Simulation summary

Formula, Space group, Method, Result
tetragonal NbVFe₂, P4/mmm, r²SCAN, reflectivity at 450 nm 53 %; reflectivity at 550 nm 52 %; reflectivity at 633 nm 56 %; reflectivity at 650 nm 57 %
tetragonal Cr₃MnAl₂, P4mm, r²SCAN, CIE 1976 lightness 77; redness (a*) -2; b* (CIELAB color) 1; C* (CIELAB color) 2